First-principles data

Within WC, spinel Co₃S₄ (+2% equibiaxial strain in (001)) is found to have a DOS within ~0.4 eV of EF of 0.633 states/eV per atom, an elastic strain energy of 7.224 meV atom⁻¹ and a mean in-plane normal stress in the tension-positive convention of 4.107 GPa.
Within LDA, tetragonal Cl₁₂FeRb₄Sb (P4/mmm) (-3% biaxial (001) strain at constant perpendicular cell length) is found to have a DOS within ~0.4 eV of EF of 0.284 states/eV per atom, a degree of spin polarisation around EF of 10.57 % and a largest local spin magnetic moment μ_spin of 3.809 μ_B.
monoclinic ordered TiSi₀.₅Ge₀.₅ (P2₁/m) (+0.5% equibiaxial strain in (001)) was studied in PBEsol, where its DOS within ~0.4 eV of EF equals 0.453 states/eV per atom, its elastic strain energy equals 0.649 meV atom⁻¹ and its mean in-plane normal stress in the tension-positive convention equals 1.299 GPa.
Within vdW-DF-cx, trigonal HfS₅Se₅V₄ (P3m1) (at 1 GPa) is found to have a DOS within ~0.4 eV of EF of 0.617 states/eV per atom, a degree of spin polarisation around EF of 18.39 % and a largest local spin magnetic moment μ_spin of 0.819 μ_B.